1. tetragonal La4YCu5 (110) surface [P4/mmm], 7.5 Å thick film: DFT (PBEsol) (remark: doubtful: the cells may differ in a second way, such as a distortion that only some of them made, so their differences needn't come from the stated change) specific surface energy 0.98 J/m2